Computed values

With vdW-DF2, we obtain for Tl-site Pb (Pb_Tl) in Fr2TlRhF6 (Fm-3m) (on 1 of 4 sublattice sites) (remark: doubtful: it includes the strain energy of another functional's geometry) an energy of substitution of 0.39 eV. With DFT-r2SCAN, we obtain for Al-site Sn (Sn_Al) (6-fold site) in Y3Ag2Al7 (C2/m) (on 1 of 21 sublattice sites) a DOS within ~0.4 eV of E_F of 0.315 states/eV per atom.